DFT results

Compound	Symmetry	Case	Functional	Remark	Total-energy difference E − E_Pm-3m [meV atom⁻¹]
SrZrO<sub>3</sub>	Imma	-	MS2	doubtful: it includes the strain energy of another functional's geometry	-41.48
PbHfO<sub>3</sub>	Amm2	-	revPBE	doubtful: it includes the strain energy of another functional's geometry	-25.73
YAlO<sub>3</sub>	R-3c	-	GGA-PBE	doubtful: it includes the strain energy of another functional's geometry	-115.5
Sn	Pm-3m	started as R-3m	r2SCAN+D3(BJ)	doubtful: it includes the strain energy of another functional's geometry	-14.11
rhombohedral perovskite BiAlO<sub>3</sub>	-	started as P1	GGA-PBEsol	-	-58.63
BaTiO3	Amm2	-	r2SCAN meta-GGA	-	-5.28
SrTiO<sub>3</sub>	P4mm	-	r2SCAN meta-GGA	doubtful: it includes the strain energy of another functional's geometry	-0.05
LaFeO<sub>3</sub>	Imma	-	GGA-PBE	doubtful: it includes the strain energy of another functional's geometry	-18.26
Na<sub>3</sub>SI	Pm-3m	started as R32	r2SCAN+D3(BJ)	-	-0.77
Si	Cmcm	-	optB88-vdW	-	3.02
AgNbO<sub>3</sub>	R3c	-	RPBE	doubtful: it includes the strain energy of another functional's geometry	-19.76
cubic BaZrO3	Pm-3m	started as R3m	DFT-LDA	doubtful: it includes the strain energy of another functional's geometry	-0.05
SrSnO<sub>3</sub>	Cmcm	-	rigid-ion Morse (force field)	-	112.1
CaSnO<sub>3</sub>	R3m	-	DFT-LDA	-	-29.10
cubic PbTiO<sub>3</sub>	Pm-3m	started as Pmmm	GGA-PBEsol	-	0.01
hexagonal WO<sub>3</sub>	P6/mmm	-	GGA-PBE	-	2.54